PBEsol predicts that the La_Sr defect in Au₄Sr₂Ge₃Sb (space group #21) (1 in 6) has a substitutional energy of -0.50 eV. rVV10 predicts that a 2D sheet of ordered W₀.₂Mo₀.₈Se₂ (space group #8) (1 layer) has a formation energy of -0.47 eV per atom. SCAN gives a neutral Sn vacancy (next to 2 Ge and 2 Sn) in Sn3Ge7Si2 (space group C2) (36-atom cell) a density of states within about 0.4 eV of the Fermi energy of 0.142 states/eV per atom. r2SCAN gives the Sn_Nb defect (site 1 of 3) in Nb₆CN₅ (space group #187) (1 in 24) a lattice parameter along the a axis of 2.976 angstrom, a unit cell dimension c of 17.31 angstrom, an average distance from the dopant site to its 6 nearest neighbors of 2.390 angstrom and a change in cell volume per atom of 0.945 %. PBEsol predicts that the v_Ni× defect in NiLaGe (space group #194) (24-atom cell) has a density of states within about 0.4 eV of the Fermi energy of 0.904 states/eV per atom. LAK predicts that the Mn_Fe× defect in TaFeMn₂O₆ (space group #146) (40-atom cell, from the pure elements) (remark: doubtful: it includes the strain energy of another functional's geometry) has a formation energy of -0.43 eV. r2SCAN+rVV10 predicts that a 2D sheet of Co₂Te₂ClBr (space group #25) (2 layers) has a mean NN distance of 2.410 angstrom, a geometric thickness (center to center of the outermost atoms) of 12.72 angstrom and an avg. interlayer spacing of 7.313 angstrom. HSE06 gives a neutral Cr vacancy (site 3 of 3) in V3Cr5 (space group Cmmm) (32-atom cell) a density of states within about 0.4 eV of the Fermi energy of 0.647 states/eV per atom.